Computed values

Q: What does r2SCAN give for PdNiSrSi₂ (I4̄m2)?
A: The reflectance dip wavelength is 480 nm and the reflectivity at the bottom of the spectral dip is 36 %.

Task: estimate the r2SCAN result for Sc₃NS₂ (P3̄m1).
Answer: reflectance dip wavelength 450 nm and reflectivity at the bottom of the spectral dip 12 %

Q: What does r2SCAN give for BaSrMg2 (P4/mmm)?
A: The reflectance dip wavelength is 670 nm and the reflectivity at the bottom of the spectral dip is 49 %.

Q: What does r2SCAN give for fluorite-type lutetium dihydride (Fm3̄m)?
A: The reflectance dip wavelength is 650 nm and the reflectivity at the bottom of the spectral dip is 1 %.